At the r2SCAN with HSE06 band edges level, an oxygen-site vacancy in Sc2(SeO3)2(SeO4) (space group P21/c) (site 4e at 0.27 0.72 0.88, in equilibrium with the phases into which the crystal would decompose) (remark: further charges may be stable; From another starting structure this defect rearranged the whole cell, so a lower form exists, its energies are upper limits, and its levels may be wrong) shows a formation energy E_f of the defect with charge +1 for a Fermi level at the top of the valence band of -0.10 eV and a formation energy E_f of the defect with charge 0 for a Fermi level at the top of the valence band of 0.62 eV.
According to r2SCAN+rVV10 with HSE06 band edges, chromium incorporated on the magnesium sublattice in Mg2TeSe (space group Cm) (site 2a at 0.23 0 0.74, in the growth that favours it most) has a formation energy E_f of the defect with charge +2 for a Fermi level at the top of the valence band of 0.37 eV, a formation energy E_f of the defect with charge +1 for a Fermi level at the top of the valence band of 0.21 eV, a formation energy E_f of the defect with charge 0 for a Fermi level at the top of the valence band of 1.00 eV, a formation energy E_f of the defect with charge -1 for a Fermi level at the top of the valence band of 3.09 eV and a formation energy E_f of the defect with charge -2 for a Fermi level at the top of the valence band of 7.08 eV.
At the r2SCAN+rVV10 with HSE06 band edges level, Si on Al's site in In3AlAs4 (space group P-43m) (in the growth that favours it most) (remark: further charges may be stable) shows a formation energy E_f of the defect with charge +1 for a Fermi level at the top of the valence band of -0.37 eV and a formation energy E_f of the defect with charge 0 for a Fermi level at the top of the valence band of 0.66 eV.
According to r2SCAN with HSE06 band edges, lithium incorporated on the magnesium sublattice in AgMg2InS4 (space group I-42m) (in the growth that favours it most) (remark: further charges may be stable) has a formation energy E_f of the defect with charge +1 for a Fermi level at the top of the valence band of 1.26 eV, a formation energy E_f of the defect with charge 0 for a Fermi level at the top of the valence band of 0.98 eV and a formation energy E_f of the defect with charge -1 for a Fermi level at the top of the valence band of 1.78 eV.